DFT results

Calculations on Ga_Ge at the a-Ti₀.₃₃(Si,Ge)0.67/Si₀.₅Ge₀.₅ interface (layer 1, site 1, neighbors: 1 Ti + 2 Ge + 2 Si, sample 4) with r2SCAN (VASP, relaxed) yield a segregation energy ΔE_seg vs. bulk of -0.831 eV, a ΔSBH for electrons of 0.091 eV and a volume change on adding the dopant of -0.105 Å^3.
With RPA (VASP), we obtain for chemisorbed oxygen on Ir(111) an adsorption energy ΔE_O at θ = 1/4 ML of -1.58 eV, an adsorption energy E_ads of the O added between 1/4 and 1/2 ML of -1.31 eV and an adsorption energy E_ads of the O added between 1/2 and 1 ML of -0.353 eV.
With kinetic Monte Carlo on the mean of r2SCAN and BEEF-vdW, we obtain for the oxygen adlayer formed by exposing Mo(110) to 30 langmuirs of O₂ at 300 K an O adatom coverage of 0.88 ML.
Calculations on Al for Si in plane 4 (site 4, with 4 Si as neighbours) at a contact of amorphous Ti0.50Si0.50 on Si, sample 9 with a tunnelling model on r2SCAN (our DFT code, on VASP's structure) yield a log₁₀[ρc/(Ω cm²)] of -9.21.
With PET-OMATPES (a learned potential), we obtain for a Σ5(210) grain boundary in Co with N in hole 1 a per-defect segregation energy of -0.557 eV, a grain boundary energy of 0.85 J m⁻² and a grain-boundary free volume of 0.493 Å.
Calculations on P(NH₂) insertion into H₃Si-SiH₃ with CCSD(T) at the basis limit yield an insertion TS energy relative to isolated reactants of 11.36 kJ/mol, a ΔrE of -215.20 kJ/mol and a singlet-triplet energy gap ΔEST of the attacker of 1.18 kJ/mol.
With PET-MAD (a learned potential), we obtain for Ge hopping along Ge(for Si⁴⁺)-S(for O)-Si⁴⁺ in amorphous SiO2, model G (across 21: Si-O-Si 130°) a ΔE of the hop of 1.26 eV and an activation barrier Ea for the diffusion jump of 1.58 eV.
Calculations on the CF₂-loss channel of (H₃C)(H₃SiO)₂Si–CF₃ with MP2 (Psi4) yield an Ea of 1.516 eV and a ΔEr of 0.685 eV.
With OrbMol (a learned potential, on PBE0 structures), we obtain for AlF insertion into H₃Si-GeH₃ an insertion TS energy relative to isolated reactants of 138.92 kJ/mol, a ΔrE of -52.21 kJ/mol and a singlet-triplet energy gap ΔEST of the attacker of 70.23 kJ/mol.
With PET-MAD (a learned potential, unrelaxed), we obtain for the boron interstitial at site 3 (3 Ti and 3 Si neighbours) in an amorphous Ti₀.₅₀Si₀.₅₀ contact layer on silicon (sample 17) a segregation energy ΔE_seg vs. bulk of -0.842 eV.
With LDA (CP2K, on a learned potential's structure), we obtain for the O-segregated Σ3(111) Mo GB (2-fold cell, interstitial site 1) a specific resistance of 0.7812 fΩ m².
Calculations on BCl insertion into H₃Si-SiH₃ with OrbMol (a learned potential, on PBE0 structures) yield an insertion TS energy relative to isolated reactants of 68.89 kJ/mol, a ΔrE of -215.10 kJ/mol and a singlet-triplet energy gap ΔEST of the attacker of 203.64 kJ/mol.
With r2SCAN (CP2K, on a learned potential's structure), we obtain for the C-segregated Σ3(112) W GB (2-fold cell, interstitial site 1) a specific resistance of 1.021 fΩ m².
Calculations on wide sample 1 of the Si/amorphous Ti₀.₅₀Si₀.₅₀ interface with C in place of Si at site 1 of layer 1 (surrounded by 2 Ti and 3 Si) with r2SCAN (VASP, unrelaxed) yield a segregation energy ΔE_seg vs. bulk of -0.707 eV and a ΔSBH for electrons of 0.0268 eV.
Calculations on a (20-23) grain boundary in Ru with interstitial O at site 3 with PET-MAD (a learned potential) yield a per-defect segregation energy of -0.653 eV and a grain-boundary free volume of 0.490 Å.
Calculations on the B jump between two O neighbors of Si⁴⁺ at a thick, +4.0%-strained (001) Si/SiO₂ interface (structure F, around site 3, Si-O-Si = 122° and 130°) with r2SCAN (CP2K, on a learned potential's structure) yield a formation energy (reference: atom in c-Si) of 3.29 eV and a ΔE of the hop of -1.67 eV.